The etch step (*O)SiF3 + HCl(g) + H2O(g) → *OH + H2O(g) + SiClF3(g) (HCl breaking the last Si-O back bond, with H2O as the proton's relay; once the site has reacted with 1 HF) on geminal-silanol-terminated α-quartz SiO₂(0001) (9.7 OH nm⁻²) (supercell cross-section 1.44 nm²) was studied in transition-state theory on HSE06-D3(BJ)//r2SCAN+rVV10 with a ωB97M-V cluster correction (remark: r2SCAN+rVV10 missed its lab check on barriers; a proton is already shared or passed in the adsorbed state; the products lie above the transition state), where its common logarithm of the rate coefficient in s⁻¹ for crossing the barrier from the adsorbed state at 25 °C equals -12.0 and its common logarithm of the rate coefficient in s⁻¹ for crossing the barrier from the adsorbed state at 250 °C equals -1.8.